Within r²SCAN, monoclinic Cr5RbS8 (C2/m) is found to have a S a-axis RMS displacement at 298 K of 0.080 Å, an rms vibrational amplitude of S in the b direction at 298 K of 0.076 Å and a √⟨u_c²⟩ of S at 298 K of 0.083 Å.
Within r²SCAN, Tm2Si2O7 (C2/m) is found to have a Tm a-axis RMS displacement at 298 K of 0.060 Å, an rms vibrational amplitude of Tm in the b direction at 298 K of 0.062 Å, a √⟨u_c²⟩ of Tm at 298 K of 0.071 Å, a Si a-axis RMS displacement at 298 K of 0.059 Å, an rms vibrational amplitude of Si in the b direction at 298 K of 0.068 Å and a √⟨u_c²⟩ of Si at 298 K of 0.059 Å.
Within r²SCAN, NdBi2O4I (P4/mmm) is found to have a √⟨u_c²⟩ of Nd at 298 K of 0.092 Å, an rms vibrational amplitude of neodymium in a direction perpendicular to c at 298 K of 0.070 Å, a √⟨u_c²⟩ of Bi at 298 K of 0.081 Å, an rms vibrational amplitude of bismuth in a direction perpendicular to c at 298 K of 0.079 Å, a √⟨u_c²⟩ of O at 298 K of 0.098 Å and an rms vibrational amplitude of oxygen in a direction perpendicular to c at 298 K of 0.082 Å.
monoclinic Sc2GeTe4 (C2/m) was studied in r2SCAN+rVV10, where its Te a-axis RMS displacement at 298 K equals 0.106 Å, its rms vibrational amplitude of Te in the b direction at 298 K equals 0.099 Å and its √⟨u_c²⟩ of Te at 298 K equals 0.101 Å.
Within r²SCAN, triclinic YBO3 (yttrium orthoborate) (P-1) is found to have an O a-axis RMS displacement at 298 K of 0.085 Å, an rms vibrational amplitude of O in the b direction at 298 K of 0.082 Å and a √⟨u_c²⟩ of O at 298 K of 0.083 Å.
Within r²SCAN, leningradite (V2Cu3PbO8Cl2) is found to have a V a-axis RMS displacement at 298 K of 0.075 Å, an rms vibrational amplitude of V in the b direction at 298 K of 0.077 Å, a √⟨u_c²⟩ of V at 298 K of 0.066 Å, an O a-axis RMS displacement at 298 K of 0.096 Å, an rms vibrational amplitude of O in the b direction at 298 K of 0.104 Å and a √⟨u_c²⟩ of O at 298 K of 0.093 Å.
Within r²SCAN, trigonal BaGeTeO6 (P312) is found to have a √⟨u_c²⟩ of Ba at 298 K of 0.076 Å, an rms vibrational amplitude of barium in a direction perpendicular to c at 298 K of 0.099 Å, a √⟨u_c²⟩ of Ge at 298 K of 0.082 Å, an rms vibrational amplitude of germanium in a direction perpendicular to c at 298 K of 0.064 Å, a √⟨u_c²⟩ of Te at 298 K of 0.076 Å and an rms vibrational amplitude of tellurium in a direction perpendicular to c at 298 K of 0.060 Å.
Within r²SCAN, monoclinic AlNbO4 (C2/m) is found to have an O a-axis RMS displacement at 298 K of 0.076 Å, an rms vibrational amplitude of O in the b direction at 298 K of 0.079 Å and a √⟨u_c²⟩ of O at 298 K of 0.072 Å.
Within r2SCAN+rVV10, orthorhombic InBiS3 (Pnma) is found to have a S a-axis RMS displacement at 298 K of 0.109 Å, an rms vibrational amplitude of S in the b direction at 298 K of 0.100 Å and a √⟨u_c²⟩ of S at 298 K of 0.100 Å.
tetragonal TmPO4 (thulium(III) phosphate) (I41/amd) was studied in r²SCAN, where its √⟨u_c²⟩ of Tm at 298 K equals 0.051 Å, its rms vibrational amplitude of thulium in a direction perpendicular to c at 298 K equals 0.062 Å, its √⟨u_c²⟩ of P at 298 K equals 0.048 Å, its rms vibrational amplitude of phosphorus in a direction perpendicular to c at 298 K equals 0.061 Å, its √⟨u_c²⟩ of O at 298 K equals 0.067 Å and its rms vibrational amplitude of oxygen in a direction perpendicular to c at 298 K equals 0.083 Å.
Within r²SCAN, α-KHoW is found to have a W a-axis RMS displacement at 298 K of 0.068 Å, an rms vibrational amplitude of W in the b direction at 298 K of 0.065 Å, a √⟨u_c²⟩ of W at 298 K of 0.065 Å, an O a-axis RMS displacement at 298 K of 0.094 Å, an rms vibrational amplitude of O in the b direction at 298 K of 0.089 Å and a √⟨u_c²⟩ of O at 298 K of 0.089 Å.
Within r2SCAN+rVV10, TaCl4 (C2/m) is found to have a Ta a-axis RMS displacement at 298 K of 0.125 Å, an rms vibrational amplitude of Ta in the b direction at 298 K of 0.092 Å, a √⟨u_c²⟩ of Ta at 298 K of 0.144 Å, a Cl a-axis RMS displacement at 298 K of 0.155 Å, an rms vibrational amplitude of Cl in the b direction at 298 K of 0.121 Å and a √⟨u_c²⟩ of Cl at 298 K of 0.163 Å.